First-principles data

Crystal & Case & Method & Remark & Result \\
\hline
interstitial O defect in the near-interface region of an amorphous HfO$_2$/monolayer MoS$_2$ stack & interface 2, depth 3.7 Å into a-HfO$_2$, CN(Hf) = 1 and CN(O) = 1 for charge +1, CN(Hf) = 3 for charge -2 & HISS & one site in one model; a metastable level in HSE06; the defect moves or rebonds away from this site; not converged with the cell's size; its depth differs with its charge; the same calculation in HSE06 missed its lab check & ε(0/-1) − E$_{VBM}$ (monolayer MoS$_2$) 2.10 eV \\
interstitial H defect in the near-interface region of an amorphous SiO$_2$/monolayer MoS$_2$ stack & d = 7.7 Å from interface 2 into a-SiO$_2$, bonding: 1 O (q = +1), 1 Si (q = -1) & HSE06+D3(BJ) & one site in one model; one charge is only metastable; this method missed its lab check & ε(+1/0) − E$_{VBM}$ (monolayer MoS$_2$) 2.70 eV; ε(+1/0) below the CBM of monolayer MoS$_2$ -0.58 eV; ε(+1/0) − E$_{VBM}$, a-SiO$_2$ 5.44 eV; (+1/0) charge transition level below the CBM of amorphous SiO$_2$ 2.04 eV \\
V_S carrying 2 extra F atoms near the amorphous Al$_2$O$_3$/single-layer MoS$_2$ interface & 1.5 Å from interface 1, on the MoS$_2$ monolayer side & TASK & one site in one model; includes a wider rearrangement of the stack; its depth differs with its charge; the same calculation in HSE06 missed its lab check & ε(0/-1) − E$_{VBM}$ (monolayer MoS$_2$) 1.41 eV \\